- MgPt5Ag2 (space group I4/mmm): r2SCAN DOS at the Fermi level 0.84 per eV per atom
- La2Co9Al (space group Cmmm): r2SCAN DOS at the Fermi level 0.78 per eV per atom
- ZrCuGaAl (space group Pmmm): r2SCAN DOS at the Fermi level 0.33 per eV per atom
- Zr3InB (space group Pm-3m): r2SCAN DOS at the Fermi level 0.55 per eV per atom
- Ta3Te2 (space group I4/mmm): r²SCAN+rVV10 DOS at the Fermi level 0.45 per eV per atom
- Sc2MgRh (space group Fm-3m): r2SCAN DOS at the Fermi level 0.79 per eV per atom
- MgCo6As2P2 (space group Amm2): r2SCAN DOS at the Fermi level 0.36 per eV per atom
- ZrFe6Ga6 (space group Immm): r2SCAN DOS at the Fermi level 0.37 per eV per atom
- CaAg2In2 (space group C2/m): r2SCAN DOS at the Fermi level 0.44 per eV per atom
- Ca4YS5 (space group I4/mmm): r2SCAN DOS at the Fermi level 0.15 per eV per atom
- La2AgAl4Ge3 (space group P-4m2): r2SCAN DOS at the Fermi level 0.39 per eV per atom
- SrPdIn3 (space group Pnma): r2SCAN DOS at the Fermi level 0.37 per eV per atom
- Ag2FeF6 (space group P42/mnm): r²SCAN+U DOS at the Fermi level 0.42 per eV per atom
- Zr2Ta2Rh (space group I4/mmm): r2SCAN DOS at the Fermi level 0.97 per eV per atom
- Zr5Au3B (space group P63/mcm): r2SCAN DOS at the Fermi level 0.81 per eV per atom
- Sc6GaSb2 (space group P-62m): r2SCAN DOS at the Fermi level 0.64 per eV per atom
- YCuZnGe2 (space group I-4m2): r2SCAN DOS at the Fermi level 0.48 per eV per atom
- NbCoB (space group P21/m): r2SCAN DOS at the Fermi level 0.41 per eV per atom
- HoNiGe3 (space group Cmmm): r2SCAN DOS at the Fermi level 0.25 per eV per atom
- CuCr2WO8 (space group Cmmm): r²SCAN+U DOS at the Fermi level 0.16 per eV per atom
- Sr3Pd2Cu2Ge4 (space group Immm): r2SCAN DOS at the Fermi level 0.49 per eV per atom
- NdNi2As2 (space group I4/mmm): r2SCAN DOS at the Fermi level 0.37 per eV per atom
- Mg2RhAu4 (space group I4/mmm): r2SCAN DOS at the Fermi level 0.33 per eV per atom
- Sc2MnSn2 (space group C2/m): r2SCAN DOS at the Fermi level 0.43 per eV per atom